| Formula | Space group | Case | Functional | Remark | Result |
|---|---|---|---|---|---|
| 4H-CSi | - | substitutional tantalum on the carbon site (Ta_{C}), 4H polytype, quasi-cubic (k) C site, charge +2, 1 unpaired electron, Ta relaxed off the site, no free-carrier scattering, 1e20 defects/cm³ | PBEsol (partly with r2SCAN force constants) + T-matrix and Boltzmann transport | the same calculation in r2SCAN missed its lab check on dopants that give free carriers; the defect's scattering is probably a little low; leaves out scattering by the defect's spin or reorientation; from a small supercell, whose images affect the defect strongly | in-plane (⊥ c) lattice thermal conductivity at 300 K 86.3 W/(m K); κL ∥ c at 300 K 83.6 W/(m K) |
| rock-salt MgO | - | substitutional boron on the oxygen site (B_{O}), neutral, 3 unpaired electrons | r2SCAN + T-matrix and Boltzmann transport | this method missed its lab check; leaves out scattering by the defect's spin or reorientation | lattice thermal conductivity at 300 K for a defect concentration of 1 × 10¹⁷ cm⁻³ 53.8 W/(m K); κL at 300 K with 1 × 10¹⁸ defects/cm³ 53.7 W/(m K); lattice thermal conductivity κl (300 K, 1e19 defects/cm³) 52.7 W/(m K); phononic thermal conductivity at 300 K with 1 × 10²⁰ defects per cubic centimeter 45.8 W/(m K); phonon thermal conductivity at 300 K and a defect density of 1 × 10²¹ cm⁻³ 28.1 W/(m K) |
| diamond cubic Si | Fd-3m | I on Si's site, charge +2, 1 unpaired electron, no free-carrier scattering, 1e20 defects/cm³ | HSE06 (partly with r2SCAN force constants) + T-matrix and Boltzmann transport | the same calculation in r2SCAN missed its lab check on dopants that give free carriers; leaves out scattering by the defect's spin or reorientation; from a small supercell, whose images affect the defect strongly | 300 K lattice thermal conductivity with phonon MFPs boundary-limited to 20 nm 12.6 W/(m K); 300 K lattice thermal conductivity with phonon MFPs boundary-limited to 100 nm 21.8 W/(m K); 300 K lattice thermal conductivity with phonon MFPs boundary-limited to 1000 nm 30.1 W/(m K) |
| zinc-blende TeZn | - | substitutional hydrogen on the tellurium site (H_{Te}), charge +1, H relaxed off the site, like an interstitial beside a vacancy, no free-carrier scattering, 1e20 defects/cm³ | PBEsol (partly with r2SCAN force constants) + T-matrix and Boltzmann transport | the same calculation in r2SCAN missed its lab check on dopants that give free carriers | lattice thermal conductivity κL at 300 K in the mass-only approximation for defect scattering 16.5 W/(m K) |
| GaInO₄Zn | R3m | substitutional gadolinium on the zinc site (Gd_{Zn}), ordered model, charge +1, no free-carrier scattering, averaged over directions | HSE06 (partly with r2SCAN force constants) + T-matrix and Boltzmann transport | the same calculation in r2SCAN missed its lab check on dopants that give free carriers; the defect's scattering is probably a little low; the real, disordered material conducts heat much less well | lattice thermal conductivity at 300 K for a defect concentration of 1 × 10¹⁷ cm⁻³ 24.6 W/(m K); κL at 300 K with 1 × 10¹⁸ defects/cm³ 24.4 W/(m K); lattice thermal conductivity κl (300 K, 1e19 defects/cm³) 22.8 W/(m K); phononic thermal conductivity at 300 K with 1 × 10²⁰ defects per cubic centimeter 17.1 W/(m K); phonon thermal conductivity at 300 K and a defect density of 1 × 10²¹ cm⁻³ 8.87 W/(m K) |
| wurtzite AlN | P63mc | Ni on Al's site, charge -2, 1 unpaired electron, no free-carrier scattering, 1e20 defects/cm³, averaged over directions | HSE06 (partly with r2SCAN force constants) + T-matrix and Boltzmann transport | the same calculation in r2SCAN missed its lab check on dopants that give free carriers; leaves out scattering by the defect's spin or reorientation; rough, as an atom is too loosely held to be harmonic | lattice thermal conductivity κL at 300 K in the mass-only approximation for defect scattering 218 W/(m K) |
| alpha-Al2O3 | R-3c | V on Al's site, charge +2, no free-carrier scattering, averaged over directions | r2SCAN + T-matrix and Boltzmann transport | this method missed its lab check on dopants that give free carriers; the defect's scattering is probably a little low | lattice thermal conductivity at 300 K for a defect concentration of 1 × 10¹⁷ cm⁻³ 39.5 W/(m K); κL at 300 K with 1 × 10¹⁸ defects/cm³ 39.4 W/(m K); lattice thermal conductivity κl (300 K, 1e19 defects/cm³) 38.5 W/(m K); phononic thermal conductivity at 300 K with 1 × 10²⁰ defects per cubic centimeter 32.4 W/(m K); phonon thermal conductivity at 300 K and a defect density of 1 × 10²¹ cm⁻³ 19.0 W/(m K) |
| β-N₄Si₃ | - | substitutional phosphorus on the silicon site (P_{Si}), charge -3, P relaxed off the site, like an interstitial beside a vacancy, no free-carrier scattering, 1e20 defects/cm³, averaged over directions | PBEsol (partly with r2SCAN force constants) + T-matrix and Boltzmann transport | the same calculation in r2SCAN missed its lab check on dopants that give free carriers; the defect's scattering is probably a little low; may not be converged in the phonon mesh; this method makes the pure crystal's conductivity far too high | 300 K lattice thermal conductivity with phonon MFPs boundary-limited to 20 nm 14.2 W/(m K); 300 K lattice thermal conductivity with phonon MFPs boundary-limited to 100 nm 24.7 W/(m K); 300 K lattice thermal conductivity with phonon MFPs boundary-limited to 1000 nm 43.0 W/(m K) |
| rutile O₂Sn | P4₂/mnm | substitutional phosphorus on the oxygen site (P_{O}), charge +3, P relaxed off the site, like an interstitial beside a vacancy, no free-carrier scattering, averaged over directions | r2SCAN + T-matrix and Boltzmann transport | this method missed its lab check on dopants that give free carriers; the defect's scattering is probably a little low | lattice thermal conductivity at 300 K for a defect concentration of 1 × 10¹⁷ cm⁻³ 47.0 W/(m K); κL at 300 K with 1 × 10¹⁸ defects/cm³ 46.1 W/(m K); lattice thermal conductivity κl (300 K, 1e19 defects/cm³) 39.2 W/(m K); phononic thermal conductivity at 300 K with 1 × 10²⁰ defects per cubic centimeter 20.5 W/(m K); phonon thermal conductivity at 300 K and a defect density of 1 × 10²¹ cm⁻³ 7.03 W/(m K) |
| monoclinic HfO₂ | - | iron in an interstitial position (Feᵢ), charge +2, 2 unpaired electrons, no free-carrier scattering, 1e20 defects/cm³, axes a < b < c | r2SCAN + T-matrix and Boltzmann transport | this method missed its lab check on dopants that give free carriers; the defect's scattering is probably a little low; leaves out scattering by the defect's spin or reorientation; the host's anharmonic force constants fit less well than usual | κph (∥ a, 300 K) 11.2 W/(m K); phonon thermal conductivity in the b direction at 300 K 12.3 W/(m K); lattice thermal conductivity κL along c* at 300 K 9.54 W/(m K) |
| monoclinic Ga₂O₃ | - | substitutional beryllium on the gallium site (Be_{Ga}), tetrahedral Ga site, charge +1, no free-carrier scattering, 1e20 defects/cm³, averaged over directions | HSE06 (partly with r2SCAN force constants) + T-matrix and Boltzmann transport | the same calculation in r2SCAN missed its lab check on dopants that give free carriers; the defect's scattering is probably a little low | phonon thermal conductivity at 300 K with defect-induced force-constant changes but no mass difference 12.8 W/(m K) |
| wurtzite InN | P63mc | C on In's site, charge +1, C relaxed off the site, no free-carrier scattering, 1e20 defects/cm³ | PBEsol (partly with r2SCAN force constants) + T-matrix and Boltzmann transport | the same calculation in r2SCAN missed its lab check on dopants that give free carriers; the defect's scattering is probably a little low; from a small supercell, whose images affect the defect strongly; the host's gap nearly or wholly closes in this functional | in-plane (⊥ c) lattice thermal conductivity at 300 K 23.1 W/(m K); κL ∥ c at 300 K 28.7 W/(m K) |
| wurtzite OZn | - | substitutional bromine on the oxygen site (Br_{O}), charge +1, no free-carrier scattering, 1e20 defects/cm³, averaged over directions | r2SCAN + T-matrix and Boltzmann transport | this method missed its lab check on dopants that give free carriers; the defect's scattering is probably a little low | phonon thermal conductivity at 300 K with defect-induced force-constant changes but no mass difference 35.3 W/(m K) |
| zinc-blende SeZn | - | substitutional carbon on the selenium site (C_{Se}), charge -2, no free-carrier scattering, 1e20 defects/cm³ | r2SCAN + T-matrix and Boltzmann transport | this method missed its lab check on dopants that give free carriers; the defect's scattering is probably a little low | 300 K lattice thermal conductivity with phonon MFPs boundary-limited to 20 nm 3.31 W/(m K); 300 K lattice thermal conductivity with phonon MFPs boundary-limited to 100 nm 6.26 W/(m K); 300 K lattice thermal conductivity with phonon MFPs boundary-limited to 1000 nm 10.5 W/(m K) |
| cubic diamond (C) | - | lithium in an interstitial position (Liᵢ), neutral, 1 unpaired electron | r2SCAN + T-matrix and Boltzmann transport | this method missed its lab check; leaves out scattering by the defect's spin or reorientation | lattice thermal conductivity at 300 K for a defect concentration of 1 × 10¹⁷ cm⁻³ 2330 W/(m K); κL at 300 K with 1 × 10¹⁸ defects/cm³ 2270 W/(m K); lattice thermal conductivity κl (300 K, 1e19 defects/cm³) 1860 W/(m K); phononic thermal conductivity at 300 K with 1 × 10²⁰ defects per cubic centimeter 988 W/(m K); phonon thermal conductivity at 300 K and a defect density of 1 × 10²¹ cm⁻³ 446 W/(m K) |
| zinc-blende BP | F-43m | interstitial N, charge -1, no free-carrier scattering, 1e20 defects/cm³ | HSE06 (partly with r2SCAN force constants) + T-matrix and Boltzmann transport | the same calculation in r2SCAN missed its lab check on dopants that give free carriers; may not be converged in the phonon mesh; from a small supercell, whose images affect the defect strongly; rough, as an atom is too loosely held to be harmonic | lattice thermal conductivity at 300 K with defect scattering from force-constant changes only (defect mass neglected) 256 W/(m K) |
| c-In₂O₃ | - | substitutional beryllium on the indium site (Be_{In}), C2-symmetric In site, charge +3, Be relaxed off the site, no free-carrier scattering, 1e20 defects/cm³ | PBEsol (partly with r2SCAN force constants) + T-matrix and Boltzmann transport | the same calculation in r2SCAN missed its lab check on dopants that give free carriers; the defect's scattering is probably a little low | phonon thermal conductivity at 300 K with defect-induced force-constant changes but no mass difference 9.52 W/(m K) |
| c-BN | - | substitutional zirconium on the boron site (Zr_{B}), neutral, 1 unpaired electron, 1e20 defects/cm³ | r2SCAN + T-matrix and Boltzmann transport | this method missed its lab check; leaves out scattering by the defect's spin or reorientation; the force constants are rough | lattice thermal conductivity κL at 300 K in the mass-only approximation for defect scattering 341 W/(m K); phonon thermal conductivity at 300 K with defect-induced force-constant changes but no mass difference 272 W/(m K) |
| cubic AsGa | - | substitutional platinum on the gallium site (Pt_{Ga}), charge +1, no free-carrier scattering, 1e20 defects/cm³ | PBEsol (partly with r2SCAN force constants) + T-matrix and Boltzmann transport | the same calculation in r2SCAN missed its lab check on dopants that give free carriers; the defect's scattering is probably a little low; rough, as its electronic state depends on the k-points; the force constants are rough; sensitive to a small gap between the defect's levels | 300 K lattice thermal conductivity with phonon MFPs boundary-limited to 20 nm 4.20 W/(m K); 300 K lattice thermal conductivity with phonon MFPs boundary-limited to 100 nm 6.84 W/(m K); 300 K lattice thermal conductivity with phonon MFPs boundary-limited to 1000 nm 9.38 W/(m K) |
| wurtzite GaN | P63mc | Ni on Ga's site, charge -1, 2 unpaired electrons, no free-carrier scattering, 1e20 defects/cm³ | r2SCAN + T-matrix and Boltzmann transport | this method missed its lab check on dopants that give free carriers; the defect's scattering is probably a little low; leaves out scattering by the defect's spin or reorientation | in-plane (⊥ c) lattice thermal conductivity at 300 K 127 W/(m K); κL ∥ c at 300 K 141 W/(m K) |